Computed values

Crystal; Symmetry; Method; Average volume per atom [Å3/atom]
YLuNb2O8; I-4, no. 82; r2SCAN meta-GGA; 12.1
Mg2Sn3; R-3m, no. 166; DFT (PBEsol); 24.3